Task: estimate the DD-PBE0 on HSE06 geometries result for a Ni(i) center in corundum (aluminum oxide) (charge +2, spin 1, about S6 symmetry, nucleus: Ni with 6 O at 1.97 Å and 2 Al at 2.24 Å, part of the defect and with the most spin) (remark: not checked against measurements).
Answer: ⁶¹Ni quadrupole coupling constant -0.65 MHz